Formula	Symmetry	Case	Theory	Phonon frequency below which 50% of the heat is carried for a grain size of 100 nm [cm^-1]	Phonon frequency below which 90% of the heat is carried for a grain size of 100 nm [cm^-1]
MgCaSrSi2O7	No. 4	T = 300 K	r2SCAN	93	513